DFT results

formula  case  functional  remark  log10 of the relative uptake rate on Ru(0001) versus AlN at 150 °C  log10 of the relative uptake rate on Ru(0001) versus AlN at 250 °C  log10 of the relative uptake rate on Ru(0001) versus AlN at 350 °C
bare Ru(0001) versus AlN(0001), with NH2 on three in four of the top Al atoms and NH3 on the rest  initial uptake of (1-ethyl-1,4-cyclohexadiene)(ethylbenzene)ruthenium with no inhibitor, precursor at 10 Pa  transition-state theory on r²SCAN+rVV10 (no better than guessing on published processes)  this method missed its lab check on sticking probabilities; first steps on ideal surfaces, not a film's selectivity; this approach missed its lab check on selectivity; uptake on AlN is rough; uptake on Ru(0001) may be too high  23.4  20.4  18.4